DFT results

NH2 adsorbed on the Ru(10-15) surface with 1.8 preadsorbed EtCp ligands per nm², slab cell with a surface area of 1.69 nm²; optB88-vdW//rev-vdW-DF2 (remark: the same calculation in rev-vdW-DF2 missed its lab check on clean surfaces; the clean surface's cell may differ in width); E_ads − E_ads(clean surface), positive if weaker: 0.17 eV
SiH(CH3)3 adsorbed on Mo(110) precovered with 5.3 Br per nm², 1.12 nm² cell; optB88-vdW//rev-vdW-DF2 (remark: the same calculation in rev-vdW-DF2 missed its lab check on clean surfaces; the layer rearranges into a higher form than its reference, and a lower one may exist; an adsorbed state may be short-lived; it may split as it lands; it binds differently on the clean surface); E_ads − E_ads(clean surface), positive if weaker: -0.08 eV
Rh(Me-amd)(CO)2 adsorbed on Rh(111) precovered with 7.6 CO per nm², 1.57 nm² cell, Me-amd: N,N'-dimethylacetamidinate; RPBE//rev-vdW-DF2 (remark: the same calculation in rev-vdW-DF2 missed its lab check on clean surfaces; a ligand is bound by another atom than usual); E_ads − E_ads(clean surface), positive if weaker: 2.45 eV
CH2CH2OH on (111)-oriented iridium with a preadsorbed MeCp density of 1.9 × 10¹⁴ cm⁻², slab cell with a surface area of 1.61 nm²; rev-vdW-DF2 (remark: this method missed its lab check on clean surfaces; the clean surface's cell may differ in width); E_ads − E_ads(clean surface), positive if weaker: 0.22 eV